Simulation summary

ωB97X-D3(BJ) run on gaseous LuH3⁺, doublet, rearranged, cation of: lutetium trihydride finished: minimum internuclear distance r_min(Lu–H) = 1.839 Å